MgZn4O5 (No. 12) by DFT (PBEsol) (remark: without LO-TO splitting) -> maximum zone-center phonon frequency (no LO-TO splitting) 506 cm⁻¹
Cs2SnP2 (No. 72) by MACE-MPA-0+D3(BJ) (machine-learned potential) (remark: without LO-TO splitting) -> maximum zone-center phonon frequency (no LO-TO splitting) 304 cm⁻¹
NaAcSbH (No. 187), +1% uniaxial strain along [0001] by HSE06 hybrid DFT (remark: without LO-TO splitting) -> maximum zone-center phonon frequency (no LO-TO splitting) 831 cm⁻¹
FrInO2 (No. 122) by r2SCAN meta-GGA (remark: without LO-TO splitting) -> maximum zone-center phonon frequency (no LO-TO splitting) 687 cm⁻¹
Ni5Al3 (No. 65), +3% biaxial strain in the (010) plane, other dimensions held by CHGNet 0.3.0 (machine-learned potential) (remark: doubtful: it relaxed to a cell whose proportions differ from the given one's by over 8%; without LO-TO splitting) -> maximum zone-center phonon frequency (no LO-TO splitting) 294 cm⁻¹
RuPt (P4/nmm) by DFT (PBEsol) (remark: without LO-TO splitting) -> maximum zone-center phonon frequency (no LO-TO splitting) 238 cm⁻¹
Mg6NPSb2 (No. 225) by SevenNet-l3i5 (machine-learned potential) (remark: without LO-TO splitting) -> maximum zone-center phonon frequency (no LO-TO splitting) 541 cm⁻¹
In2Ge2ScGaSe6 (No. 5) by HSE06 hybrid DFT (remark: without LO-TO splitting) -> maximum zone-center phonon frequency (no LO-TO splitting) 237 cm⁻¹
MoBr6 (R-3), at 8 GPa by DFT-LDA (remark: without LO-TO splitting) -> maximum zone-center phonon frequency (no LO-TO splitting) 262 cm⁻¹
orthorhombic LaGaO3 (Pnma), +3% shear strain between [001] and [010] by DFT (PBEsol) (remark: without LO-TO splitting) -> maximum zone-center phonon frequency (no LO-TO splitting) 682 cm⁻¹
CdHgSe2 (No. 160) by DFT (PBEsol) (remark: without LO-TO splitting) -> maximum zone-center phonon frequency (no LO-TO splitting) 185 cm⁻¹
Sr2SnPbSi (No. 6) by r2SCAN meta-GGA (remark: without LO-TO splitting) -> maximum zone-center phonon frequency (no LO-TO splitting) 284 cm⁻¹